DFT results

Compound & Functional & Remark & ΔH_298K for the reaction [eV] \\
\hline
net reaction Mo(CH$_2$CHCHCH$_2$)$_3$(gas) + 24 N$_2$O(gas) → Mo(solid) + 12 CO$_2$(gas) + 9 H$_2$(gas) + 24 N$_2$(gas) & ωB97M(2) with measured sublimation enthalpies & the same calculation in ωB97M-V missed its lab check & -72.71 \\